Computed values

formula, space group, system, method, remark, hole mass (harmonic mean over directions) [m_e]
rhombohedral hexalithium uranate (Li₆UO₆), "R3̄m, #166", (0001) in-plane biaxial strain of +3%, GGA-PBEsol, doubtful: two programs disagree under PBEsol, 2.426